O6 Si1 Zr2 in C2/c by PBE → ΔHf -3.2 eV per atom